Computed values

| compound | space group | method | lattice thermal conductivity along a at 300 K by the Boltzmann equation in r2SCAN [W/(m K)] | lattice thermal conductivity along b at 300 K by the Boltzmann equation in r2SCAN [W/(m K)] | lattice thermal conductivity along c at 300 K by the Boltzmann equation in r2SCAN [W/(m K)] | free path beyond which half of the heat is carried at 300 K by the Boltzmann equation in r2SCAN [nm] | mean lattice thermal conductivity with one isotope of each element at 300 K by the Boltzmann equation in r2SCAN [W/(m K)] | share of the heat-carrying phonons' scattering that is by four-phonon collisions at 300 K by the Boltzmann equation in r2SCAN [%] | experiment |
|---|---|---|---|---|---|---|---|---|---|
| InGa2Se4 | Cc | r2SCAN+rVV10 | 1.10 | 1.25 | 1.16 | 78.0 | 1.19 | 10.0 | - |
| Sr3LuBi3 | Pnma | r2SCAN+rVV10 | 0.77 | 1.13 | 0.79 | 29.2 | 0.90 | 5.7 | - |
| Ba2Sn3O8 | C2/m | r2SCAN | 5.23 | 6.49 | 8.00 | 61.9 | 6.62 | 3.6 | - |
| tetragonal gallium mononitride | P42/mnm | r2SCAN | 134.07 | 134.07 | 183.10 | 689.5 | 161.74 | 4.8 | GaN (P63mc): thermal conductivity 2 W/(cm K) (single crystal, 1e+18 carriers per cm³, in the basal plane, 298 K, n-type, laser flash), thermal conductivity 2 W/(cm K), or 200 W/(m K) (single crystal, 1e+18 carriers per cm³, along c, 298 K, n-type, laser flash) |